Simulation summary

* SiO2/Al0.25Ga0.75N (polar faces), N atom (bonded to 1 Si at 1.78 Å, 1 Al at 1.99 Å and 2 Ga at 2.01 to 2.02 Å; bonded to the added Si; 1.3 Å into the Al0.25Ga0.75N from the interface at the metal face (0001) of Al0.25Ga0.75N) at a Ga dangling bond (backed by three N) with Si in place of the Ga (charge +1; spin moment 1 μB; 0.8 Å into the Al0.25Ga0.75N from the interface at the metal face (0001) of Al0.25Ga0.75N) in a stack: HSE (remark: one small model of the interface) ground-state N partial charge from intrinsic atomic orbitals -0.93 e
* Si4O5N2/Si(001), N atom (bonded to 3 Si at 1.70 to 1.77 Å; 2.5 Å from the defect's centre; 0.4 Å into the amorphous Si4O5N2 from the interface) at an O vacancy with added NH (charge 0; 0.2 Å into the amorphous Si4O5N2 from the interface) in a stack: HSE (remark: one small model of the interface) ground-state N partial charge from intrinsic atomic orbitals -1.14 e
* Al2O3 on (0001) GaN, N atom (bonded to 4 Ga at 1.94 to 2.06 Å; 2.3 Å from the defect's centre; 1.4 Å into the GaN from the interface at the Ga face (0001) of GaN) at interstitial H (charge -1; 2.7 Å into the GaN from the interface at the Ga face (0001) of GaN) in a stack: HSE (remark: one small model of the interface; the glass has partly ordered) ground-state N partial charge from intrinsic atomic orbitals -0.84 e